compound; symmetry; functional; result
LaY2PdPt2Sn3; Amm2; r²SCAN; "n(Pd 4d) per atom summed over filled states 9.2; occupied Pd 4d band center relative to the Fermi level -3.82 eV; n(Pt 5d) per atom summed over filled states 9.0; occupied Pt 5d band center relative to the Fermi level -3.55 eV; n(Sn 5s) per atom summed over filled states 1.4; occupied Sn 5s band center relative to the Fermi level -7.83 eV"
La4Ti5Si4O22; C2/m; r2SCAN+U; "n(La 5d) per atom summed over filled states 1.1; occupied La 5d band centre relative to the VBM -5.92 eV; n(La 4f) per atom summed over filled states 0.2; occupied La 4f band centre relative to the VBM -4.86 eV; n(Ti 3d) per atom summed over filled states 2.1; occupied Ti 3d band centre relative to the VBM -4.28 eV"
TlFe2SnO6; P1; r2SCAN+U; "n(Sn 5s) per atom summed over filled states 0.7; occupied Sn 5s band center relative to the Fermi level -7.91 eV; n(Sn 5p) per atom summed over filled states 0.9; occupied Sn 5p band center relative to the Fermi level -5.49 eV; n(O 2p) per atom summed over filled states 5.1; occupied O 2p band center relative to the Fermi level -4.14 eV"
V2O3; P21/c; r2SCAN+U; "n(V 3d) per atom summed over filled states 3.1; occupied V 3d band centre relative to the VBM -2.62 eV; n(O 2p) per atom summed over filled states 5.0; occupied O 2p band centre relative to the VBM -4.77 eV"
WMnRuGa; F-43m; r²SCAN; "n(W 5d) per atom summed over filled states 4.7; occupied W 5d band center relative to the Fermi level -3.69 eV; n(Mn 3d) per atom summed over filled states 6.0; occupied Mn 3d band center relative to the Fermi level -1.65 eV; n(Ru 4d) per atom summed over filled states 7.4; occupied Ru 4d band center relative to the Fermi level -3.42 eV"
Ba3Mg7Al2; R-3m; r²SCAN; "n(Ba 5p) per atom summed over filled states 6.0; occupied Ba 5p band center relative to the Fermi level -13.95 eV; n(Al 3p) per atom summed over filled states 3.2; occupied Al 3p band center relative to the Fermi level -1.89 eV"
BaLaPd2Zn2; P-3m1; r²SCAN; "n(Ba 5p) per atom summed over filled states 6.0; occupied Ba 5p band center relative to the Fermi level -13.98 eV; n(La 5d) per atom summed over filled states 2.4; occupied La 5d band center relative to the Fermi level -2.43 eV; n(La 4f) per atom summed over filled states 0.2; occupied La 4f band center relative to the Fermi level -2.01 eV"
HoFeGe2; P21/m; r²SCAN; "n(Ge 4p) per atom summed over filled states 2.9; occupied Ge 4p band center relative to the Fermi level -3.50 eV"
Au3Sn2Bi3; Cmcm; r2SCAN+rVV10; "n(Bi 6s) per atom summed over filled states 1.9; occupied Bi 6s band center relative to the Fermi level -10.88 eV; n(Bi 6p) per atom summed over filled states 3.1; occupied Bi 6p band center relative to the Fermi level -3.18 eV"
Ba2AlGe; Amm2; r²SCAN; "n(Ba 5p) per atom summed over filled states 6.0; occupied Ba 5p band center relative to the Fermi level -14.09 eV; n(Al 3p) per atom summed over filled states 2.6; occupied Al 3p band center relative to the Fermi level -1.90 eV; n(Ge 4s) per atom summed over filled states 1.5; occupied Ge 4s band center relative to the Fermi level -7.96 eV"
SrLaPdGe2; C2/m; r²SCAN; "n(La 5d) per atom summed over filled states 2.0; occupied La 5d band center relative to the Fermi level -2.18 eV; n(La 4f) per atom summed over filled states 0.2; occupied La 4f band center relative to the Fermi level -1.51 eV; n(Pd 4d) per atom summed over filled states 9.3; occupied Pd 4d band center relative to the Fermi level -3.05 eV"
Rb2Na2OsO6; C2/m; r²SCAN; "n(Rb 4p) per atom summed over filled states 5.9; occupied Rb 4p band centre relative to the VBM -9.58 eV; n(Os 5d) per atom summed over filled states 4.6; occupied Os 5d band centre relative to the VBM -5.24 eV; n(O 2p) per atom summed over filled states 4.9; occupied O 2p band centre relative to the VBM -1.78 eV"
Ce5Tl3; I4/mcm; r²SCAN; "n(Tl 6p) per atom summed over filled states 2.2; occupied Tl 6p band center relative to the Fermi level -1.18 eV"
UCrGa2; P21/m; r²SCAN; "n(Ga 4s) per atom summed over filled states 0.9; occupied Ga 4s band center relative to the Fermi level -7.14 eV; n(Ga 4p) per atom summed over filled states 2.0; occupied Ga 4p band center relative to the Fermi level -3.24 eV"
Ag2ZnSnS4 (silver zinc tin sulfide); I-42m; r²SCAN; "n(Sn 5p) per atom summed over filled states 1.9; n(S 3p) per atom summed over filled states 4.9; occupied S 3p band centre relative to the VBM -3.20 eV"
HoNi2Ge2; I4/mmm; r²SCAN; "n(Ho 5d) per atom summed over filled states 2.2; occupied Ho 5d band center relative to the Fermi level -2.89 eV; n(Ni 3d) per atom summed over filled states 8.9; occupied Ni 3d band center relative to the Fermi level -2.11 eV; n(Ge 4s) per atom summed over filled states 1.4; occupied Ge 4s band center relative to the Fermi level -9.46 eV"
Fe3O2F4; C2/m; r2SCAN+U; "n(Fe 3d) per atom summed over filled states 5.8; occupied Fe 3d band centre relative to the VBM -5.85 eV; n(O 2p) per atom summed over filled states 5.2; occupied O 2p band centre relative to the VBM -3.62 eV; n(F 2p) per atom summed over filled states 5.7; occupied F 2p band centre relative to the VBM -5.81 eV"
KSbSiS4; P21/c; r2SCAN+rVV10; "n(S 3p) per atom summed over filled states 4.7; occupied S 3p band centre relative to the VBM -2.28 eV"
Ca2Rh4ZnAs3; P-4m2; r²SCAN; "n(As 4p) per atom summed over filled states 3.8; occupied As 4p band center relative to the Fermi level -4.36 eV"
TiCrGaC; P-6m2; r²SCAN; "n(Ti 3d) per atom summed over filled states 2.8; occupied Ti 3d band center relative to the Fermi level -2.51 eV; n(Cr 3d) per atom summed over filled states 5.0; occupied Cr 3d band center relative to the Fermi level -2.41 eV; n(Ga 4s) per atom summed over filled states 1.2; occupied Ga 4s band center relative to the Fermi level -6.13 eV"
Zr3V2Ga6; Pmmn; r²SCAN; "n(Ga 4p) per atom summed over filled states 2.2; occupied Ga 4p band center relative to the Fermi level -3.04 eV"
PdAu2Bi4; C2/m; r2SCAN+rVV10; "n(Bi 6p) per atom summed over filled states 3.2; occupied Bi 6p band center relative to the Fermi level -3.10 eV"
K6Pb2O5; P-1; r²SCAN; "n(O 2p) per atom summed over filled states 5.1; occupied O 2p band centre relative to the VBM -1.20 eV"
ScZrV2O6; P1; r2SCAN+U; "n(O 2p) per atom summed over filled states 5.0; occupied O 2p band centre relative to the VBM -4.91 eV"
YbTc2O8; P-3m1; r2SCAN+rVV10; "n(Yb 5d) per atom summed over filled states 0.9; occupied Yb 5d band center relative to the Fermi level -6.07 eV; n(Yb 4f) per atom summed over filled states 13.5; occupied Yb 4f band center relative to the Fermi level -0.74 eV; n(Tc 4d) per atom summed over filled states 4.2; occupied Tc 4d band center relative to the Fermi level -7.46 eV"
ScFe6Si6; P6/mmm; r²SCAN; "n(Sc 3d) per atom summed over filled states 2.1; occupied Sc 3d band center relative to the Fermi level -2.82 eV; n(Fe 3d) per atom summed over filled states 6.9; occupied Fe 3d band center relative to the Fermi level -2.97 eV; n(Si 3p) per atom summed over filled states 3.0; occupied Si 3p band center relative to the Fermi level -4.48 eV"
Ra3UO6; P21/c; r²SCAN; "n(U 6d) per atom summed over filled states 1.8; occupied U 6d band centre relative to the VBM -2.72 eV; n(U 5f) per atom summed over filled states 2.5; occupied U 5f band centre relative to the VBM -1.57 eV; n(O 2p) per atom summed over filled states 5.0; occupied O 2p band centre relative to the VBM -1.62 eV"
Mn4P6N12S; I-43m; r²SCAN; "n(S 3p) per atom summed over filled states 5.1; occupied S 3p band centre relative to the VBM -2.94 eV"
Y2MgNi2; P4/mbm; r²SCAN; "n(Y 4d) per atom summed over filled states 2.3; occupied Y 4d band center relative to the Fermi level -2.03 eV; n(Ni 3d) per atom summed over filled states 8.9; occupied Ni 3d band center relative to the Fermi level -1.81 eV"
Mg3Pt2Hg; P4/mmm; r²SCAN; "n(Pt 5d) per atom summed over filled states 9.4; occupied Pt 5d band center relative to the Fermi level -3.51 eV; n(Hg 5d) per atom summed over filled states 9.9; occupied Hg 5d band center relative to the Fermi level -8.03 eV"
C7H14NNaO9P2; P-1; r2SCAN+rVV10; "n(N 2p) per atom summed over filled states 3.5; occupied N 2p band centre relative to the VBM -6.23 eV; n(H 1s) per atom summed over filled states 0.5; occupied H 1s band centre relative to the VBM -6.10 eV"
AgBe4SbO7; P63mc; r²SCAN; "n(O 2p) per atom summed over filled states 5.0; occupied O 2p band centre relative to the VBM -3.50 eV"